First-principles data

HSE06-D3//r²SCAN+rVV10 gives SF6 on amorphous SiO2 with 4.1 OH/nm² (molecularly adsorbed at 0.69 per nm²) (remark: the same calculation in r2SCAN+rVV10 missed its lab check; one small patch, and a learned potential made the glass; the surface is metastable, as it has a lower form) an adsorption energy (negative if bound) of -0.38 eV.